DFT results

Bi2SbTe3 [P3m1] was studied in PET-OMAD-S+D3(BJ) (machine-learned potential), where its formation energy equals -0.1 eV/atom. A nanosheet of TiS$_{2}$ was studied in PBE, where its mean distance to the nearest neighbour equals 2.431 Å, its height between the outermost atoms equals 2.847 Å, its lattice constant a equals 3.412 Å and its mean distance from the Ti site to its 6 nearest neighbours equals 2.431 Å. Within PBEsol, ScTaO$_{4}$ [P-1] is found to have an elastic Debye temperature of 541.5 K. Within EAM (force field), Co10NiAg [P3m1] (remark: without LO-TO splitting) is found to have a highest zone-center phonon of 317 cm-1.